Simulation summary

At the r²SCAN+D3(BJ)-ATM level, C3H4I2O2 (space group P21/c) (at 0.5 GPa) shows an orientationally averaged effective hole mass (harmonic average) of 1.992 m₀.